First-principles data

At the DFT-r2SCAN level, Y6CuAg5 (space group Immm) shows a states at the Fermi level per eV per atom of its element (Y 4d) of 0.76, a states at the Fermi level per eV per atom of its element (Cu 3d) of 0.089 and a states at the Fermi level per eV per atom of its element (Ag 4d) of 0.054. According to DFT-r2SCAN, MgZr5Sb3 (space group P63/mcm) has an absorption of a small sphere in water (400 to 700 nm) of 16 μm²/μm³ and an absorption of a small sphere in water (700 to 1350 nm) of 4.9 μm²/μm³. According to DFT-r2SCAN, YbCo2Al8 (space group Pbam) has an interband ε2 (3 eV) of 21 and an interband ε2 (5 eV) of 9.0. At the r²SCAN+rVV10 level, C7H5AgN4 (space group P21/c) shows a mean Bader basin volume (Ag) of 20.9 Å³, a mean Bader basin volume (C) of 10.3 Å³, a mean Bader basin volume (N) of 11.7 Å³ and a mean Bader basin volume (H) of 6.2 Å³. According to DFT-r2SCAN, Hf2Ir3Si (space group R-3m) has a width of hyperbolic range of 0.00 eV and a mean interband ε2 from 800 to 2500 nm of 38. At the DFT-r2SCAN level, YFeGe3 (space group I4mm) shows a mean Bader basin volume (Y) of 15.8 Å³, a mean Bader basin volume (Fe) of 14.0 Å³ and a mean Bader basin volume (Ge) of 19.6 Å³. According to DFT-r2SCAN, NiPt4Zn5 (space group P4/mmm) (remark: metallic, and in good metals electrons carry most of the heat) has a bulk over shear modulus of 2.71, a longitudinal sound speed of 4.49 km/s, a transverse sound speed of 2.23 km/s, a mean sound speed of 2.50 km/s, a Debye temperature of 312 K and a minimum lattice thermal conductivity of 0.87 W/(m K). According to DFT-r2SCAN, Ca4GeS5 (space group I4) has a bulk modulus of 57 GPa. According to r²SCAN+U+rVV10, LiFeBr4 (space group I-4) has a formation energy of -0.98 eV per atom. According to DFT-r2SCAN, Cs3KZn2F9 (space group P-3m1) has a volume of 16.9 Å³ per atom. At the DFT-r2SCAN level, Mg2Ir2Al (space group Immm) shows a calculated band gap of 0.00 eV. At the DFT-r2SCAN level, Mg2Pt2Ge (space group C2/c) shows a states at the Fermi level of 0.36 per eV per atom. According to r²SCAN+U, Ba3MnPu2O9 (space group P321) has an electrons per atom (filled shells, Pu 5f) of 4.7, a band centre from the valence band top (filled shells, Pu 5f) of -2.16 eV, an electrons per atom (filled shells, O 2p) of 4.9 and a band centre from the valence band top (filled shells, O 2p) of -3.04 eV. At the DFT-r2SCAN level, La3Mg7Ag4 (space group C2/m) shows a mean Bader basin volume (La) of 27.1 Å³, a mean Bader basin volume (Mg) of 12.1 Å³ and a mean Bader basin volume (Ag) of 43.9 Å³. According to DFT-r2SCAN, La2Cu2O2TeS (space group P4mm) has a nearest neighbours (La–O) of 2.37 Å, a nearest neighbours (Cu–S) of 2.39 Å and a nearest neighbours (Cu–Te) of 2.67 Å. According to r²SCAN+U+rVV10, Na2AgMnBr6 (space group P1) has a site moments (Ag) of -0.20 μB and a site moments (Mn) of 4.33 μB. At the r²SCAN+rVV10 level, NpSbTe (space group P4/nmm) shows a sizes of spin moments (with spin-orbit coupling, Np) of 3.64 μB. According to DFT-r2SCAN, Nb6WIn (space group Pm-3) has a colour CIELAB (L*) of 83, a colour CIELAB (a*) of -1, a colour CIELAB (b*) of 3 and a colour CIELAB (C*) of 3. According to DFT-r2SCAN, NiPdO (space group P4/mmm) has a formation energy of -0.44 eV per atom. At the r²SCAN shifted to the HSE06 gap level, Li2SrTiS4 (space group I-42m) shows a refractive index at long wavelengths of 2.26, an electronic permittivity of 5.13, a refractive index at 589 nm of 2.41, a birefringence at long wavelengths of 0.013, a birefringence at 589 nm of 0.009 and a Abbe number of 11. At the DFT-r2SCAN level, Y2Cu2Zn15 (space group R-3m) shows a formation energy of -0.27 eV per atom. At the DFT-r2SCAN level, La2NiZn3Ga4 (space group P-4m2) shows a resistivity times mean free path along worst axis of 21.9 ×10⁻¹⁶ Ω m². At the DFT-r2SCAN level, Pd2CuBi (space group P4/mmm) shows a quadrupole coupling size (Cu) of 8.73 MHz, a highest NQR line (Cu) of 4.37 MHz, a field gradient Vzz (Bi) of -6.16 ×10²¹ V/m², a field gradient's asymmetry (Bi) of 0.00, a quadrupole coupling size (Bi) of 62.8 MHz and a highest NQR line (Bi) of 10.5 MHz. At the DFT-r2SCAN level, W5Ir6Pt (space group Immm) shows an absorption of a small sphere in water (400 to 700 nm) of 8.6 μm²/μm³ and an absorption of a small sphere in water (700 to 1350 nm) of 3.0 μm²/μm³. At the r²SCAN+U+rVV10 level, InVBr4 (space group C2/m) shows an electrons per atom (filled shells, In 5s) of 1.5, a band centre from the Fermi level (filled shells, In 5s) of -4.33 eV, an electrons per atom (filled shells, In 5p) of 1.2, an electrons per atom (filled shells, V 3d) of 3.6, a band centre from the Fermi level (filled shells, V 3d) of -2.07 eV and an electrons per atom (filled shells, Br 4p) of 5.4. According to DFT-r2SCAN, Ba2CaB2S6 (space group C2/m) has an electron mass (along b) of 0.73 m_e, an electron mass (at 10° from the normal to the ab plane) of 0.75 m_e and an electron mass (at 10° from a) of 3.7 m_e. According to r²SCAN+rVV10, Tl3BiCl6 (space group P42/m) has a gap slope with pressure of -27.2 meV/GPa, a calculated gap slope with log volume of 0.62 eV, a calculated least direct gap slope with log volume of 0.93 eV and a hydrostatic bulk modulus of 22.8 GPa. According to DFT-r2SCAN, Mg5Pt4Ga (space group P4/mmm) has a colour CIELAB (L*) of 90, a colour CIELAB (a*) of -1, a colour CIELAB (b*) of 6 and a colour CIELAB (C*) of 6. At the DFT-r2SCAN level, BaMnGe (space group P4/nmm) (remark: metallic, and in good metals electrons carry most of the heat) shows a bulk over shear modulus of 1.30, a longitudinal sound speed of 3.37 km/s, a transverse sound speed of 2.07 km/s, a mean sound speed of 2.29 km/s, a Debye temperature of 227 K and a minimum lattice thermal conductivity of 0.47 W/(m K). At the DFT-r2SCAN level, Ba2V2OSe2F2 (space group I4/mmm) shows a quadrupole coupling size (V) of 9.16 MHz, a highest NQR line (V) of 1.95 MHz, a field gradient Vzz (O) of -4.27 ×10²¹ V/m², a field gradient's asymmetry (O) of 0.00, a quadrupole coupling size (O) of 2.64 MHz and a highest NQR line (O) of 0.792 MHz. At the DFT-r2SCAN level, Zr6PdSn2 (space group P-62m) shows an electrons per atom (filled shells, Sn 5p) of 3.0 and a band centre from the Fermi level (filled shells, Sn 5p) of -2.63 eV. At the DFT-r2SCAN level, Ti4Co8Ga3Ge (space group R-3m) shows a mean Bader charge (Ti) of 1.36 e, a mean Bader charge (Co) of -0.61 e, a mean Bader charge (Ga) of -0.06 e and a mean Bader charge (Ge) of -0.39 e.